DFT results

With HSE06 hybrid DFT, we obtain for GaInN4Y2 [R3m] (+3.6% uniaxial strain along [11-20], other dimensions held) a calculated E_g of 1.53 eV.

With PET-OMat-S (machine-learned potential), we obtain for K2YSbTe4 [P2/m] a formation energy of -0.98 eV per atom.

With TM, we obtain for S3W [P4/ncc] (remark: doubtful: it includes the strain energy of another functional's geometry) a formation energy of -0.29 eV per atom.

Calculations on Mg2SiTe4 [I-42m] with DFT (PBEsol) yield a one-third of the trace of the high-frequency dielectric tensor of 6.765 and a polarization-averaged long-wavelength refractive index of 2.601.

Calculations on Ag3Cu2La [P6/mmm] (on the lattice of LaPt2Ag3) with r2SCAN meta-GGA yield a ⟨d_NN⟩ of 2.822 Å and a mean distance d_avg of the 12 nearest atoms from the Cu site of 2.976 Å.

With HISS, we obtain for BaFNiP [P4/nmm] (+1.6% biaxial strain in the (001) plane) a calculated E_g of 0.00 eV.

With HSE06 hybrid DFT, we obtain for Ba2LaO6Ru [P-1] (at 4 GPa) (remark: not the ground state) a net magnetization of 0.30 Bohr magnetons per atom.

Calculations on hexagonal B2Nb with r2SCAN meta-GGA yield an electronic DOS in a window of about ±0.4 eV centered on the Fermi energy of 0.330 states/eV per atom, an intraband plasma frequency ω_p (isotropic average) of 8.648 eV, an ab-plane unscreened plasma frequency of 8.518 eV, a free-carrier plasma energy in the c direction of 8.903 eV, a directionally averaged resistivity–mean free path product of 6.026 10⁻¹⁶ Ω m² and a (ρλ)_ab of 6.137 10⁻¹⁶ Ω m².